First-principles data

Q: What does PBEsol+SOC give for the Co1 Fe1 Ta1 Ti1(110) surface (space group F-43m) (4.2 Å thick) (remark: doubtful: it includes the strain energy of another functional's geometry)?
A: The surface energy γ is 2.2 J m-2.

Q: What does HSE give for Fe_Al in Ca4Al6O13 (tetracalcium trialuminate) (space group I-43m) (sublattice concentration 1/12)?
A: The calculated largest E_g near the Fermi energy is 5.098 eV, the calculated electronic gap between occupied and empty levels is 5.098 eV, the net spin magnetization integrated over the cell is 5 μ_B and the largest local spin magnetic moment μ_spin is 3.978 μ_B.